## amorphous In-Ga-Zn oxide (In:Ga:Zn = 5:1:6), Zn atom (bonded to 4 O; 3.87 Å from the defect) at an O vacancy (charge 0; the missing O was bonded to 3 In and 1 Zn; nearest metals In at 1.5 Å, Zn at 1.8 Å, In at 2.3 Å, In at 2.9 Å and Zn at 3.3 Å)
LAK on r²SCAN geometries results
remark: such values missed their lab check; a learned potential made the glass
quadrupole coupling C_Q of ⁶⁷Zn: -13.0 MHz

## W (110), bare, reaction LaCp3 → La(C5H5)2* + C5H5* (LaCp3 = tris(cyclopentadienyl)lanthanum), 1.13 nm² cell
r²SCAN+rVV10 results
remark: not checked against measurements
reaction energy (from the separated reactants to the adsorbed products): -3.59 eV

## Ni(dmap)2 adsorbed on Si-terminated NiSi2(111), dmap: 1-dimethylamino-2-propoxide
detailed balance with unit sticking on rev-vdW-DF2 results
remark: this method missed its lab check on binding energies
log10 of the desorption rate constant in s⁻¹ (200 °C): 3.5
log10 of the desorption rate constant in s⁻¹ (300 °C): 6.0
log10 of the desorption rate constant in s⁻¹ (400 °C): 7.8

## SiH3(NMe2) adsorbed on fluorinated rutile TiO2(110), with 5.2 terminal F and 5.2 bridging F per nm², coverage 0.87 per nm², intact
r²SCAN+rVV10 results
remark: the gap nearly closes, so it's sensitive to the cell and method; the surface is metastable, as it has a lower form; at best metastable, as a reacted form is lower in r2SCAN+rVV10
deformation energy of the surface: 0.15 eV
deformation energy of the adsorbate: 0.08 eV
interaction energy of the deformed adsorbate and surface: -0.95 eV
nonlocal dispersion term of the adsorption energy: -0.31 eV

## the reaction Ru(CH2CHCHCH2)(CO)3(g) + 2 N2H4(g) → Ru(s) + 4 HCN(g) + 3 CO(g) + 5 H2(g)
RPBE//rev-vdW-DF2 results
remark: this method missed its lab check, putting depositions too far uphill
electronic reaction energy: 6.15 eV
reaction free energy with each gas at 1 bar (200 °C): -1.32 eV
reaction free energy with each gas at 1 bar (300 °C): -2.57 eV
reaction free energy with each gas at 1 bar (400 °C): -3.83 eV

## polar orthorhombic (Pca21) ZrO2 with La on 6.25% of the cation sites and compensating vacancies on 1.56% of the O sites, with the dopants filling adjacent cation planes in turn, normal to the polar phase's b axis, stress-free, Zr30La2O63 cell, single domain, axis 1 the long one and 3 along the polarization as counted from fluorite
LDA results
remark: not checked against measurements
piezoelectric constant e33: -2.08 C/m²
piezoelectric constant e31: -1.23 C/m²
piezoelectric constant e32: -1.48 C/m²
piezoelectric constant e15: -0.25 C/m²
piezoelectric constant e24: 0.80 C/m²

## gaseous Cu(hfac)(vtms), name: (hexafluoroacetylacetonato)(vinyltrimethylsilane)copper
ωB97X-D3(BJ) results
Hirshfeld charge on the Cu atom: 0.46 e
Hirshfeld charge on the hexafluoroacetylacetonato ligand: -0.46 e
Hirshfeld charge on the vinyltrimethylsilane ligand: 0.01 e

## amorphous Si3N4 with 4.3 NH2 and 4.3 NH per nm², reaction N-H* + Hf(NMe2)4 → N-Hf(NMe2)3* + HNMe2 (Hf(NMe2)4 = tetrakis(dimethylamido)hafnium) at a full inhibitor layer of trichloro(propyl)silane (bound by Si(nPr)Cl3 + H* → SiC3H7Cl2* + HCl; 2.6 per nm²), 1.16 nm² cell
r²SCAN+rVV10 results
remark: not checked against measurements; an unconfirmed saddle; its edge-sharing tetrahedra may be unusually reactive; one patch of a glass that a learned potential made; the slab has a lower form
transition-state energy (relative to the separated reactants): 1.70 eV
activation barrier (from the adsorbed state): 2.49 eV
shift of the transition-state energy by the inhibitor (inhibited less uninhibited surface, each at its best site): 2.61 eV

## gaseous Ga(OAc)2, name: bis(acetato)gallium
ωB97X-D3(BJ) results
Hirshfeld charge on the Ga atom: 0.44 e
Hirshfeld charge on each acetato ligand: -0.22 e
Hirshfeld spin population on the Ga atom: 0.75
Hirshfeld spin population on each acetato ligand: 0.12

## HCl* → Cl* + H* on N-precovered Mo(110) (8.0 N/nm²), 1.12 nm² cell
r²SCAN+rVV10//rev-vdW-DF2 results
remark: not checked against measurements; an adsorbed state may be short-lived
reaction energy (each species adsorbed separately): -1.29 eV

## vacancy-compensated Mg-doped wurtzite GaN (Mg on 18.8% of cation sites, vacancies on 6.25% of N sites), stress-free, one quasi-random Ga39Mg9N45 cell
LDA results
remark: not checked against measurements
static permittivity perpendicular to c (at fixed strain): 10.17
static permittivity along c (at fixed strain): 11.16

## beta-Ga2O3 (space group C2/m), interstitial Li, charge +1, no free-carrier scattering, 1e20 defects/cm³
r²SCAN + T-matrix and Boltzmann transport results
remark: this method missed its lab check on dopants that give free carriers; the defect's scattering is probably a little low
mean phonon-defect scattering rate (1.5 THz): 1.3 ns⁻¹
mean phonon-defect scattering rate (2 THz): 9.3 ns⁻¹
mean phonon-defect scattering rate (3 THz): 49 ns⁻¹
mean phonon-defect scattering rate (4 THz): 58 ns⁻¹
mean phonon-defect scattering rate (6 THz): 69 ns⁻¹

## OH-terminated amorphous Ta2O5 (4.7 OH nm⁻²), reaction O-H* + Ru(EtCp)2 → O-Ru(EtCp)* + EtCpH (Ru(EtCp)2 = bis(ethylcyclopentadienyl)ruthenium) at a full inhibitor layer of aniline (bound by aniline + OH* → C6H6N* + H2O; 3.9 per nm²), less one molecule per cell,, 1.27 nm² cell, gas at 10 Pa
transition-state theory on HSE06-D3(BJ)//r²SCAN+rVV10 results
remark: not checked against measurements; crowded by its periodic images; from a constrained structure, not a true saddle; one patch of a glass that a learned potential made; the slab has a lower form; with estimated vibrations
Arrhenius activation energy of the reaction from the adsorbed state (250 °C): 1.28 eV
log10 of the rate constant of the reaction from the adsorbed state in s⁻¹ (250 °C): -0.3
log10 of the forward rate per site in s⁻¹, ignoring the reverse reaction (250 °C): -8.5

## gaseous WO2Cl, name: chlorodioxotungsten
ωB97X-D3(BJ) results
harmonic wavenumber (mode 1 of 6 in ascending order): 93 cm-1
harmonic wavenumber (mode 2 of 6 in ascending order): 162 cm-1
harmonic wavenumber (mode 3 of 6 in ascending order): 320 cm-1
harmonic wavenumber (mode 4 of 6 in ascending order): 438 cm-1
harmonic wavenumber (mode 5 of 6 in ascending order): 1021 cm-1
harmonic wavenumber (mode 6 of 6 in ascending order): 1078 cm-1

## gas-phase dissociation GaH2(SMe)⁺ → GaH(SMe)⁺ + H
ωB97M-V//ωB97X-D3(BJ) results
remark: not checked against measurements
dissociation energy at 0 K: 1.35 eV

## gas-phase ion-pair formation e⁻ + InH3(NMe3) → InH3⁻ + NMe3⁺ + e⁻
CCSD(T)//ωB97X-D3(BJ) results
remark: not checked against measurements
thermochemical threshold energy at 0 K: 8.26 eV

## gas-phase reaction WO2I2 + NH3 → WO2I(NH2) + HI
PBE0-D3(BJ) results
magnitude of the transition state's imaginary frequency: 205 cm-1
N-H distance in the transition state (breaking bond): 1.219 Å
W-I distance in the transition state (breaking bond): 4.136 Å
I-H distance in the transition state (forming bond): 1.953 Å
W-N distance in the transition state (forming bond): 2.049 Å

## F on O's site in amorphous InGaZnO4 of low density (5.24 g/cm³), charge -1, as a fluoride ion, with two electrons trapped near it, with F bonded to Ga at 1.86 Å, Zn at 2.34 Å
r2SCAN results
remark: a learned potential made the glass
highest harmonic wavenumber of the defect's atoms, with the host held: 447 cm-1
Bader charge of that F: -0.78 e

## organosilicate glass (SiCOH) with one methyl group to each Si (modelled as Si22C22O33H66), reaction Si-O + HBr → Si-Br + H-O of one molecule with one Si-O bond, at one 1.63 Å bond picked as typical, with the attacked Si bonded to 3 O and 1 C, and the leaving O to 2 Si at an angle of 133° to the bond
transition-state theory on r²SCAN+rVV10 results
remark: not checked against measurements; the glass is a bond-switching model; rough, as the saddle's unstable mode wasn't resolved; no tunnelling or back reaction
log10 of the prefactor in s⁻¹ (including the zero-point term, 25 °C): 10.5
log10 of the rate constant in s⁻¹ (once the molecule is beside the bond, 400 °C): 2.3
log10 of the rate per bond in s⁻¹ (in equilibrium with the gas at 1 bar, 400 °C): -5.1
log10 of the prefactor in s⁻¹ (including the zero-point term, 400 °C): 11.1
log10 of the rate constant in s⁻¹ (once the molecule is beside the bond, 900 °C): 6.2
log10 of the rate per bond in s⁻¹ (in equilibrium with the gas at 1 bar, 900 °C): -0.8

## gas-phase dissociative ionization e⁻ + BH(OMe)2 → BH(OMe)⁺ + OCH3 + 2 e⁻
B2GP-PLYP-D3(BJ)//ωB97X-D3(BJ) results
remark: not checked against measurements
thermochemical threshold energy at 0 K: 12.05 eV

## zinc- and silicon-codoped wurtzite AlN, with 16.7% and 16.7% of cation sites occupied, respectively, (0001) film at -3% biaxial strain, one quasi-random Al32Zn8Si8N48 cell
LDA results
remark: the same calculation in r2SCAN+rVV10 missed its lab check
electromechanical coupling kt²: 1.9 %

## Al solute atom at a CSL interface of Cu(111) and Ti(0001), one solute atom per 0.66 nm², matched at 4:3 surface cells, rotated by 30°, Ti strained by -0.6% and -0.6%
r2SCAN results
remark: not checked against measurements; an idealized interface, with no sites tried inside the Ti; the conductor would break within itself first
free-surface segregation energy from a substitutional site in bulk Cu (negative if bound) (solute on the Cu fracture surface): -0.18 eV

## low-cristobalite SiO2(101) (single-silanol coverage: 4.9 nm⁻²), band of the N-N stretch of NH2 bonded to Hf and N (mixed with the wag of NH2 bonded to Hf and N; one mode per cell) at the reacting site after the step O-HfCl3* + N2H4 → O-HfCl2(NHNH2)* + HCl (earlier: HfCl4 binds at O-H and loses Cl as HCl), 1.6 nm² cell
rev-vdW-DF2 results
remark: such values missed their lab check in r2SCAN+rVV10; the product may have lower forms
harmonic wavenumber: 882 cm-1

## h-BN-like GaN with 8.33% Sc substitution on the cation sublattice, layers constrained to be planar, clamped to the wurtzite phase's (0001) plane at +2% biaxial strain, one quasi-random Ga44Sc4N48 cell
r²SCAN+rVV10 results
remark: not checked against measurements
energy relative to the wurtzite film: 414.0 meV per formula unit

## perovskite BaTiO3, (111) film at -2% biaxial strain, space group R3m
PBEsol results
remark: not checked against measurements
strain energy relative to the stress-free cell: 49.3 meV per formula unit
mean in-plane stress (positive if tensile): -6.9 GPa

## BiAg2O3 (space group #52), r2SCAN structure, axes a < b < c
r2SCAN results
remark: its Fermi surface is small, so slight doping could change this greatly
mean Fermi velocity: 3.33 ×10⁵ m/s

## CsCl-type AlRu, Rh-on-Ru substitution
PBEsol results
remark: not checked against measurements
relaxation volume: -0.2 Å³
slope of the formation energy with tensile biaxial strain in the (001) plane: 3 meV/%
slope of the formation energy with tensile strain under uniaxial stress along [100]: 1 meV/%

## HN(CH3)2 adsorbed on Co/Si-terminated CoSi(100)
RPBE//rev-vdW-DF2 results
remark: the same calculation in rev-vdW-DF2 missed its lab check on binding energies
harmonic free energy of adsorption at 10 Pa (200 °C): 0.67 eV
harmonic free energy of adsorption at 10 Pa (300 °C): 0.93 eV
harmonic free energy of adsorption at 10 Pa (400 °C): 1.18 eV

## gaseous AlMe, name: methylaluminium
B2GP-PLYP-D3(BJ)//ωB97X-D3(BJ) results
vertical ionization energy: 7.71 eV
adiabatic ionization energy: 7.67 eV

## Ge–Ge bond scission in GeH2(GeH3)-GeH3 (Ge cluster model) by aqueous HF2⁻ in the presence of NH4⁺, 3 further explicit waters, etchant at 1 mol/L, its parts already together, direct path with no adduct
B3LYP-D4/C-PCM results
remark: this method missed its lab check; ωB97M-V's barriers for Ge and SiGe are far above those from measured etch rates
Gibbs energy rise at 25 °C (between the two points that set ωB97M-V's barrier): 162.3 kJ/mol

## reaction Ti(CH3)(NH3)Cp2* → Ti(CH3)(NH2)Cp2* + H* on N/Ti-terminated TiN(100)
r²SCAN+rVV10//rev-vdW-DF2 results
remark: this method puts whole depositions too far uphill
reaction energy (each species adsorbed separately): -0.28 eV

## gas-phase reaction RhCp(CO)2 → RhCp(CO) + CO
r²SCAN+rVV10//PBE0-D3(BJ) results
remark: not checked against measurements; a ground state's spin is unsure
reaction enthalpy at 298 K: 254.6 kJ/mol